compound  symmetry  case  theory  remark  result
Pt3CuNiAl3  I4mm  -1% biaxial strain in the (100) plane  DFT-r2SCAN  -  average DOS within approximately ±0.4 eV of the Fermi level 0.416 states/eV per atom; E(ε) − E(0) 2.203 meV atom⁻¹; mean in-plane normal stress in the tension-positive convention -2.548 GPa
GeSi3C3Sn  P3m1  -3% uniaxial strain along [0001], other dimensions held  DFT-PBEsol  -  average DOS within approximately ±0.4 eV of the Fermi level 0.128 states/eV per atom; stress along the uniaxial loading direction (positive for tension) -10.15 GPa
AgCu2O4  Imma  -1.5% biaxial strain in the (010) plane, other dimensions held  MS0  -  average DOS within approximately ±0.4 eV of the Fermi level 0.414 states/eV per atom
AmS2  P21/m  -  DFT-HSE06  not the ground state  average DOS within approximately ±0.4 eV of the Fermi level 0.168 states/eV per atom; maximum atom-resolved spin moment 5.728 Bohr magnetons
TiV3Co8  P-4m2  on the lattice of TiV3Cr8  DFT-r2SCAN  -  average DOS within approximately ±0.4 eV of the Fermi level 1.165 states/eV per atom; spin polarization P close to the Fermi level -15.13 %; maximum atom-resolved spin moment 1.748 Bohr magnetons
Mo5Ge3  I4/mcm  -1.5% uniaxial strain along [001]  HISS  -  average DOS within approximately ±0.4 eV of the Fermi level 0.458 states/eV per atom
MgV3Fe8  R3m  on the lattice of MgTa3Fe8  DFT-PBEsol  doubtful  average DOS within approximately ±0.4 eV of the Fermi level 1.143 states/eV per atom; spin polarization P close to the Fermi level -13.35 %; maximum atom-resolved spin moment 1.879 Bohr magnetons
Y2MnS4  Cmc21  spins ferromagnetic  TM  -  average DOS within approximately ±0.4 eV of the Fermi level 0.156 states/eV per atom; spin polarization P close to the Fermi level 85.10 %; maximum atom-resolved spin moment 4.288 Bohr magnetons
La5Sn2O12  C2/m  -  r2SCAN+rVV10  -  average DOS within approximately ±0.4 eV of the Fermi level 0.855 states/eV per atom
RhSn4  P3121  at 2 GPa  HISS  -  average DOS within approximately ±0.4 eV of the Fermi level 0.227 states/eV per atom
La4Zn4Al3In  Pm  -1.5% uniaxial strain along [100]  rev-vdW-DF2  -  average DOS within approximately ±0.4 eV of the Fermi level 0.614 states/eV per atom
GeS2  Pa-3  -  DFT (LDA)  -  average DOS within approximately ±0.4 eV of the Fermi level 0.409 states/eV per atom
Ca3Ta2O3S4  P63  -  HSE12s  doubtful: the average over energy may be far from the value at the Fermi level itself, and can even change the other way  average DOS within approximately ±0.4 eV of the Fermi level 0.225 states/eV per atom
InZrN2  Imma  -  DFT-r2SCAN  -  average DOS within approximately ±0.4 eV of the Fermi level 0.278 states/eV per atom; ΔE relative to the P4/mmm configuration 12.47 meV atom⁻¹
Ba2SrAl2SnO9  P-3m1  +2.25% biaxial strain in the (0001) plane  SCAN  doubtful: the average over energy may be far from the value at the Fermi level itself, and can even change the other way  average DOS within approximately ±0.4 eV of the Fermi level 0.680 states/eV per atom
ZrNbCu2Sn4  Cm  at 4 GPa  DFT-r2SCAN  -  average DOS within approximately ±0.4 eV of the Fermi level 0.298 states/eV per atom
Sn4S5Se2Te  P3m1  -2.25% uniaxial strain along [11-20], other dimensions held  rev-vdW-DF2  -  average DOS within approximately ±0.4 eV of the Fermi level 0.195 states/eV per atom; E(ε) − E(0) 4.010 meV atom⁻¹; stress along the uniaxial loading direction (positive for tension) -2.303 GPa
Pt3Ir2CuAl6  Cmmm  -  vdW-DF-C09  -  average DOS within approximately ±0.4 eV of the Fermi level 0.264 states/eV per atom
PtAg  Pmmn  -  DFT (LDA)  -  average DOS within approximately ±0.4 eV of the Fermi level 0.488 states/eV per atom
TiWNi2Si2  P21/m  at 7.5 GPa  DFT (LDA)  -  average DOS within approximately ±0.4 eV of the Fermi level 0.613 states/eV per atom
TiCo3  R-3m  on the lattice of WCo3  DFT-r2SCAN  doubtful  average DOS within approximately ±0.4 eV of the Fermi level 0.876 states/eV per atom; spin polarization P close to the Fermi level -75.48 %; maximum atom-resolved spin moment 1.398 Bohr magnetons
PdAu2  Cmcm  -  DFT-PBEsol  -  average DOS within approximately ±0.4 eV of the Fermi level 0.388 states/eV per atom; ΔE relative to the I4/mmm configuration -15.72 meV atom⁻¹
Zn2V3MnO8  R-3m  -0.75% biaxial strain in the (0001) plane  BEEF-vdW  -  average DOS within approximately ±0.4 eV of the Fermi level 0.529 states/eV per atom; spin polarization P close to the Fermi level 84.14 %; maximum atom-resolved spin moment 3.851 Bohr magnetons
Pt5Ni  P4/mmm  spins alternating (001) planes  HISS  -  average DOS within approximately ±0.4 eV of the Fermi level 0.460 states/eV per atom; spin polarization P close to the Fermi level -39.75 %; maximum atom-resolved spin moment 1.421 Bohr magnetons